Pnma Ir3Si4(100) on a Pnma GeS(100) substrate by r2SCAN+rVV10 with HSE06 band edges (remark: this method failed a lab check: a barrier's change between two metals on one substrate) -> electron barrier 0.93 eV, hole barrier 0.76 eV
Re on c-BN(110) by r2SCAN with HSE06 band edges (remark: this method failed its lab check) -> electron barrier 3.08 eV, hole barrier 2.70 eV